{"formula": "Sc2Se2Te", "sg": "Immm", "xc": "rSCAN", "remark": "doubtful: it includes the strain energy of another functional's geometry", "formation energy [eV atom⁻¹]": -1.77}